DFT results

formula & space group & case & functional & remark & result \\
\hline
Pb$_{3}$Zn$_{2}$S$_{5}$ (lead zinc sulfide) & C2/m, #12 & - & MACE-MPA-0 (machine-learned potential) & - & lowest zone-center optical phonon frequency (negative if imaginary) -48.02 1/cm \\
ScZrCu4Ga2 & P-6m2 & neutral Cu vacancy (next to 4 Cu, 3 Ga, 3 Sc and 1 Zr), 32-atom cell & DFT-HSE06 & - & DOS near E$_{F}$ (about ±0.4 eV) 0.361 states/eV per atom \\
ScNi2Al2 & P4/nmm & (100) surface, 5.7 Å film & DFT-HSE06 & doubtful: it includes the strain energy of another functional's geometry & surface energy per unit area 1.75 J/m² \\
LaAuGa$_{2}$Al$_{4}$ intermetallic & P4/mmm, #123 & - & MACE-MPA-0 (machine-learned potential) & - & C$_{44}$ 57.58 GPa; Poisson's ratio ν$_{H}$ in the Hill approximation 0.282 \\
IrRhCoAl$_{3}$ intermetallic & P4mm, #99 & - & DFT-PBEsol & - & net magnetic moment μ 0.04 μB/atom \\
CsAgCl$_{2}$ (cesium silver chloride) & P4/nmm, #129 & neutral Cu in an interstitial position, 32-atom simulation cell & DFT-r2SCAN & doubtful & total spin moment m$_{s}$ of the cell 0.498 μ_B; max. atomic spin moment m$_{s}$ 0.028 μ_B \\
Ti$_{3}$CrN$_{4}$ (titanium chromium nitride) & Pmmm, #47 & W-on-Ti substitution (site 2 of 2), on 1 of 12 sublattice sites & DFT-r2SCAN & - & substitution energy E$_{sub}$ 3.81 eV \\
CsAuC2 & P4/mmm & (110) surface, 16.7 Å film & DFT (LDA) & doubtful: it includes the strain energy of another functional's geometry & surface energy per unit area 0.16 J/m² \\
Ba$_{3}$La$_{3}$AsP$_{2}$Se$_{3}$ & Cm, #8 & - & MS2 & doubtful: it includes the strain energy of another functional's geometry & alloy formation enthalpy from the R3m parent compounds BaLaPSe and BaLaAsSe 0.642 meV atom⁻¹ \\
Ta$_{2}$Ru$_{3}$IrAl$_{2}$ intermetallic & P4mm, #99 & - & BLYP & - & DOS near E$_{F}$ (about ±0.2 eV) 0.522 states/eV per atom \\
In2Ga5P2As5 & P1 & Ge substituting for In (next to 4 As), 1 in 4 & DFT-r2SCAN & - & unit-cell edge length a 4.042 Å; b 7.026 Å; c-axis length 12.15 Å; mean dopant-site bond length (CN = 4) 2.520 Å; ΔV/V (per-atom volumes) -0.230 % \\
A15 niobium-germanium & - & Li-on-Ge substitution, on 1 of 8 sublattice sites & DFT-r2SCAN & - & substitution energy E$_{sub}$ 2.98 eV \\
RhSbS$_{3}$ & - & Ni-on-Rh substitution in a sheet, on 1 of 8 sublattice sites & optPBE-vdW & doubtful: the moment doesn't fit the electron count, so bands are partly filled on this k-mesh & total spin moment m$_{s}$ of the cell 1.5 μ_B; max. atomic spin moment m$_{s}$ 1.046 μ_B \\
InGaBi$_{2}$ intermetallic & C2/m, #12 & (110)-oriented surface, film thickness 12.8 Å & HSE12s & doubtful: it includes the strain energy of another functional's geometry & surface energy per unit area 0.37 J/m² \\
LaRh$_{2}$P$_{2}$ (lanthanum rhodium phosphide) & P4/nmm, #129 & (100)-oriented surface, film thickness 10.4 Å & HISS & - & DOS near E$_{F}$ (about ±0.2 eV) 0.225 states/eV per atom \\
Mg5CdS6 & - & (010) film, about 11 Å thick ({110} on the underlying cubic axes), with Se for the outermost S & SG4 & - & E$_{vac}$ − E$_{VBM}$ 4.58 eV \\
copper(III) oxide (Cu$_{2}$O$_{3}$) & Fdd2, #43 & (010)-oriented surface, film thickness 8.9 Å & DFT-r2SCAN & - & EA 6.75 eV \\
La$_{2}$ScGe$_{2}$ (lanthanum scandium germanide) & P4/mbm, #127 & (100)-oriented surface, film thickness 7.5 Å & BEEF-vdW & - & DOS near E$_{F}$ (about ±0.2 eV) 1.454 states/eV per atom \\
tiemannite (mercury selenide) & - & Zr-on-Hg substitution, on 1 of 16 sublattice sites & DFT-HSE06 & doubtful & substitution energy E$_{sub}$ -1.20 eV \\
Sr2MgNiIn6 & P-3m1 & (10-10) surface, 12.0 Å film & DFT-PBEsol & doubtful: the cells may differ in a second way, such as a distortion that only some of them made, so their differences needn't come from the stated change & surface energy per unit area 0.61 J/m² \\
Y2RhAl4Ge2 & I4/mmm & (100) surface, 4.2 Å film & DFT-HSE06 & - & calculated VBM–CBM gap 0.00 eV \\
MnFeS2 & P-4m2 & sheet, 2 layers & HSEsol & doubtful & work function 5.79 eV \\
V$_{3}$Fe intermetallic & P4/mmm, #123 & - & OFR2 & - & DOS near E$_{F}$ (about ±0.4 eV) 0.774 states/eV per atom \\
SrCa$_{3}$O$_{4}$ (strontium calcium oxide) & Pm$\bar{3}$m, #221 & Rb-on-Sr substitution, on 1 of 8 sublattice sites & optB88-vdW & - & total spin moment m$_{s}$ of the cell 1 μ_B; max. atomic spin moment m$_{s}$ 0.154 μ_B \\
TiW$_{2}$ intermetallic & I4/mmm, #139 & (001)-oriented surface, film thickness 4.7 Å & DFT-r2SCAN & - & average nearest-neighbor distance 2.568 Å; distance between the top and bottom atomic planes of the slab 2.563 Å; minimum nearest-neighbour distance 2.563 Å \\
Sn$_{4}$S$_{5}$ (tin sulfide) & I4/m, #87 & (001)-oriented surface, film thickness 5.5 Å & DFT-HSE06 & doubtful: it includes the strain energy of another functional's geometry & surface energy per unit area 0.11 J/m² \\
D88 pentatitanium trisilicide & - & Sb-on-Si substitution, on 1 of 18 sublattice sites & DFT-r2SCAN & - & substitution energy E$_{sub}$ 0.90 eV \\
TaNb$_{2}$Co$_{9}$ intermetallic & - & slab model of the (0001) surface, ≈12-Å-thick layer with the outermost Co substituted by Al, indices in the ordered crystal's lattice basis & DFT-r2SCAN & doubtful & work function 4.35 eV \\
Cu$_{3}$TaSSe$_{3}$ & R3m, #160 & - & DFT-HSE06 & doubtful: it includes the strain energy of another functional's geometry & E$_{form}$ -0.69 eV per atom \\
Ni$_{5}$Si$_{2}$ (nickel silicide) & Cccm, #66 & neutral Si vacancy, supercell size: 28 atoms, chemical potential limit: Si-rich & DFT-r2SCAN & - & energy of formation 3.11 eV \\
Sr$_{2}$CaAl$_{9}$ intermetallic & R$\bar{3}$m, #166 & neutral Al vacancy (site 1 of 3), 48-atom simulation cell & DFT-PBEsol & - & DOS near E$_{F}$ (about ±0.4 eV) 0.404 states/eV per atom \\
LaAgCu intermetallic & C2/m, #12 & (110)-oriented surface, film thickness 7.7 Å & r²SCAN+SOC & - & work function 2.35 eV \\